Calculated properties

formula	space group	functional	step in the vacuum level across a free layer [eV]
monoclinic VI2Br	No. 12	r2SCAN+rVV10	0.00
rhombohedral CsRbO	No. 160	r2SCAN+rVV10	0.38
rhombohedral Y2GeI2	No. 166	r2SCAN+D4	0.00
3R-ZrCl2	-	r2SCAN+rVV10	0.00
orthorhombic Co2S2BrCl	No. 25	r2SCAN+rVV10	0.48
monoclinic Ag(NH3)Br	No. 11	r2SCAN+rVV10	0.00
trigonal Ca2SCl2	No. 164	r2SCAN+rVV10	0.00
rhombohedral Na2Sn(OH)6	No. 148	r2SCAN+rVV10	0.00
trigonal Pb2Sb2Te5	No. 164	r2SCAN+rVV10	0.00
trigonal MoSeS	No. 164	r2SCAN+D4	0.75